Simulation summary

SnSi3O8 in Immm by GGA-PBEsol (remark: without LO-TO splitting) => highest zone-center phonon 912 cm-1